optPBE-vdW predicts that LaScIn2O6 [R-3] has a Voigt–Reuss–Hill shear modulus of 51.59 GPa, an E$_{Hill}$ of 135.0 GPa, an elastic stiffness constant C$_{11}$ of 216.4 GPa, an elastic stiffness constant C$_{12}$ of 91.44 GPa and an elastic stiffness constant C$_{13}$ of 69.03 GPa.
MACE-MPA-0 (machine-learned potential) predicts that Zr$_{3}$IrRh$_{2}$Zn$_{3}$ [P$\bar{6}$2m, No. 189] has a Voigt–Reuss–Hill shear modulus of 28.37 GPa, an E$_{Hill}$ of 79.25 GPa, an elastic stiffness constant C$_{11}$ of 174.1 GPa, an elastic stiffness constant C$_{12}$ of 109.3 GPa, an elastic stiffness constant C$_{13}$ of 122.3 GPa and an elastic stiffness constant C$_{33}$ of 125.0 GPa.
PET-OMAD-S (machine-learned potential) predicts that Ga$_{2}$Te$_{3}$ [Cc, No. 9] has a Voigt–Reuss–Hill shear modulus of 19.46 GPa, an E$_{Hill}$ of 47.02 GPa, a Hill-averaged Poisson ratio of 0.208, a polycrystalline longitudinal sound velocity of 3.047 km s⁻¹, an aggregate shear-wave velocity V$_{S}$ of 1.850 km s⁻¹ and a θ$_{D}$ from the mean sound velocity of 194.8 K. As measured, Ga2Te3 (zinc-blende, F-43m) has a Debye temperature of 245 K (polycrystal, from elastic constants, sound velocities).
MACE-MPA-0 (machine-learned potential) gives K$_{3}$SbTe$_{3}$ [R3m, No. 160] a Voigt–Reuss–Hill shear modulus of 3.92 GPa, an E$_{Hill}$ of 10.45 GPa, an elastic stiffness constant C$_{11}$ of 13.47 GPa, an elastic stiffness constant C$_{12}$ of 4.63 GPa, an elastic stiffness constant C$_{13}$ of 10.19 GPa and an elastic stiffness constant C$_{33}$ of 31.61 GPa.
SevenNet-0 (machine-learned potential) gives Nb3W3Mo3MnFe2 [Imm2] a Voigt–Reuss–Hill shear modulus of 40.63 GPa, an E$_{Hill}$ of 115.1 GPa, a highest zone-center phonon frequency of the computed cell of 230.7 cm^-1, an energy of mixing ΔE$_{mix}$ (reference states: NbWMoMn and NbWMoFe, both in space group F$\bar{4}$3m) of -9.302 meV/atom, a Hill-averaged Poisson ratio of 0.416 and a polycrystalline longitudinal sound velocity of 4.940 km s⁻¹.
GGA-PBEsol predicts that ZnGa$_{6}$SnN$_{8}$ [P$\bar{4}$2m, No. 111] has a Voigt–Reuss–Hill shear modulus of 91.75 GPa, an E$_{Hill}$ of 234.5 GPa, an elastic stiffness constant C$_{11}$ of 251.5 GPa, an elastic stiffness constant C$_{12}$ of 142.3 GPa and an elastic stiffness constant C$_{13}$ of 139.8 GPa.
HSE gives Sr$_{4}$SiGeO$_{8}$ [F222, No. 22] a Voigt–Reuss–Hill shear modulus of 33.43 GPa, an E$_{Hill}$ of 88.90 GPa, a highest zone-center phonon frequency of the computed cell of 889.0 cm^-1, an energy of mixing ΔE$_{mix}$ (reference states: Sr$_{2}$GeO$_{4}$ and Sr$_{2}$SiO$_{4}$, both in space group Fddd) of 3.278 meV/atom, a Hill-averaged Poisson ratio of 0.330 and a polycrystalline longitudinal sound velocity of 5.467 km s⁻¹.
PET-MAD-S 1.6 (machine-learned potential) predicts that In$_{4}$NPAs$_{2}$ [P$\bar{4}$2m, No. 111] has a Voigt–Reuss–Hill shear modulus of 28.88 GPa, an E$_{Hill}$ of 76.46 GPa, an elastic stiffness constant C$_{11}$ of 97.06 GPa, an elastic stiffness constant C$_{12}$ of 60.01 GPa, an elastic stiffness constant C$_{13}$ of 59.26 GPa and an elastic stiffness constant C$_{33}$ of 99.34 GPa.
PET-OMat-S (machine-learned potential) predicts that NbAu [Pmma, No. 51] has a Voigt–Reuss–Hill shear modulus of 66.16 GPa, an E$_{Hill}$ of 175.9 GPa, a Hill-averaged Poisson ratio of 0.329, a polycrystalline longitudinal sound velocity of 4.377 km s⁻¹, an aggregate shear-wave velocity V$_{S}$ of 2.208 km s⁻¹ and a θ$_{D}$ from the mean sound velocity of 282.6 K.
EAM (force field) gives ZrAg$_{3}$ [P6$_{3}$/mmc, No. 194] a Voigt–Reuss–Hill shear modulus of 20.69 GPa, an E$_{Hill}$ of 58.33 GPa, an elastic stiffness constant C$_{11}$ of 133.8 GPa, an elastic stiffness constant C$_{12}$ of 109.2 GPa, an elastic stiffness constant C$_{13}$ of 72.99 GPa and an elastic stiffness constant C$_{33}$ of 191.0 GPa.
PET-OMAD-S (machine-learned potential) gives K2NaInI4 [P2/m] a Voigt–Reuss–Hill shear modulus of 6.09 GPa, an E$_{Hill}$ of 16.11 GPa, a Hill-averaged Poisson ratio of 0.323, a polycrystalline longitudinal sound velocity of 2.483 km s⁻¹, an aggregate shear-wave velocity V$_{S}$ of 1.270 km s⁻¹ and a θ$_{D}$ from the mean sound velocity of 124.1 K.
PET-OMat-S (machine-learned potential) predicts that CaPd$_{3}$Au$_{2}$ [P6/mmm, No. 191] has a Voigt–Reuss–Hill shear modulus of 42.05 GPa, an E$_{Hill}$ of 111.4 GPa, an elastic stiffness constant C$_{11}$ of 150.1 GPa, an elastic stiffness constant C$_{12}$ of 72.25 GPa, an elastic stiffness constant C$_{13}$ of 77.26 GPa and an elastic stiffness constant C$_{33}$ of 216.3 GPa.